DFT results

r2SCAN+rVV10 run on HfVSi [P6̄2m] finished: density of states within about 0.2 eV of the Fermi level = 0.920 states/eV per atom, spin polarisation near the Fermi level = 37.64 %, largest spin moment on one atom = 1.217 μB
OFR2 run on In₃Ga₄AlAs₈ [Pm] finished: energy of formation = -0.3 eV/atom
DD-PBE0 run on Tl2ZnF4 [I4/mmm] finished: calculated band gap = 5.8 eV
r2SCAN+D3(BJ) run on TlGaSSe [P6₃mc] finished: volume = 26 Å³/atom
HSE run on Ga₃B₃As₄Sb₂ [P3m1] finished: calculated smallest direct gap = 0.600 eV
SevenNet-0 (machine-learned potential) run on CrPtF₆ [P1̄] (remark: doubtful) finished: shear modulus (Hill average) = 21.24 GPa, Young's modulus (Hill average) = 53.53 GPa, highest zone-centre vibration of the computed cell = 568.5 cm⁻¹, Poisson's ratio (Hill average) = 0.260, longitudinal speed of sound in a polycrystal = 3.381 km/s, transverse speed of sound in a polycrystal = 1.926 km/s
TASK run on KMgBiF₆ [P312], at 3 GPa (remark: doubtful) finished: hole mass (harmonic mean over directions) = 5.853 m_e
OFR2 run on Au₂HfSSe₂ [C2/m] finished: hole mass (harmonic mean over directions) = 0.505 m_e
optPBE-vdW run on W₄CuAgGa₂ [Pm], (001) biaxial strain, ε = -1.5% finished: density of states within about 0.2 eV of the Fermi level = 0.447 states/eV per atom
GGA-PBEsol run on 36H-silicon carbide [P3m1], +4.5% shear deformation between [0001] and [112̄0] (remark: doubtful: the result may have an error that comes from the set-up or the analysis) finished: hole mass (harmonic mean over directions) = 1.091 m_e; vs observed: unstrained SiC (α, hexagonal, P63mc): hole mass 1 m_e
LDA run on InAlTe₂ [R3̄m] (remark: doubtful: it includes the strain energy of another functional's geometry) finished: energy relative to the I4/mcm structure = 42.54 meV/atom
r2SCAN+D3(BJ) run on Sc₆S₂Se₂Te₅ [C2/m], at 1.5 GPa finished: volume = 26 Å³/atom
r²SCAN run on CdH₁₂TeO₉ [R3], at 3 GPa finished: volume = 9 Å³/atom
HISS run on Ti₂Ag [Cmcm] finished: calculated band gap = 0.0 eV
SCAN run on IrAgNi2Al4 [I4mm] finished: density of states within about 0.2 eV of the Fermi level = 0.408 states/eV per atom
r²SCAN run on CuNb₁₃O₃₃ [C2/m] finished: calculated smallest direct gap = 1.428 eV
HLE17 run on GeSi₄C₅ [P3m1], keeping the SnSi₄C₅ lattice finished: calculated smallest direct gap = 3.776 eV
HSE run on InAl₃STe₅ [Cm], at 4.5 GPa finished: calculated band gap = 1.1 eV
TM run on Zr₃O [P6₃22], at 15 GPa finished: density of states within about 0.2 eV of the Fermi level = 0.597 states/eV per atom
GGA-PBEsol run on corundum-type indium(III) oxide [R3̄c], ε_[11̄00] = -1.5%, uniaxial finished: energy relative to the unstrained cell = 1.739 meV/atom, uniaxial stress, positive in tension = -2.777 GPa
r²SCAN run on GaNi₂Al [Fm3̄m] finished: density = 7.528 g/cm³, mean distance to the nearest neighbour = 2.484 Å, lattice constant a = 5.738 Å, mean distance from the Ga site to its 8 nearest neighbours = 2.484 Å
HSE06+BSE run on ZnB₂GeO₆ [R3̄] finished: binding energy of the lowest direct exciton = 0.674 eV, energy of the lowest bright exciton = 5.569 eV, refractive index at 589 nm with excitons = 1.879
WC run on MoPd₄ [I4/m], (001) biaxial strain, ε = +1% finished: density of states within about 0.2 eV of the Fermi level = 0.827 states/eV per atom
HSE run on CuHg2ScSe4 [Cm] finished: calculated smallest direct gap = 1.105 eV
GGA-PBEsol run on PbCdSnTe₃ [Imm2] finished: energy of formation = -0.3 eV/atom
HSE run on uranium trisilicide [Pm3̄m] finished: bulk modulus = 145 GPa
r²SCAN run on HfZn₇ [Fm3̄m] finished: bulk modulus = 93 GPa
GGA-PBEsol run on Sr₂AuSbO₆ [C2/m] (remark: doubtful: two programs disagree under PBEsol) finished: hole mass (harmonic mean over directions) = 3.330 m_e
HSE run on Ba2FeTaO6 [Fm-3m], spins parallel finished: largest spin moment on one atom = 4.237 μB
r2SCAN+D3(BJ) run on C₆H₆S₆ [P2₁/c], ε_[010] = +1.6%, uniaxial finished: calculated smallest direct gap = 2.541 eV
HSE run on magnesium tungstate [I4₁/a] finished: mean electron mass = 1.21 m_e
SevenNet-0 (machine-learned potential) run on Co2PdFe9 [P4/mmm] finished: bulk modulus = 240 GPa